Simulation summary

crystal  space group  system  method  net moment [μB/atom]
CrAu3  P6_3/mmc  ↑↑↓↓  DFT (r2SCAN)  0.0
Pd3Ni13  P-6m2  -  DFT (r2SCAN)  0.7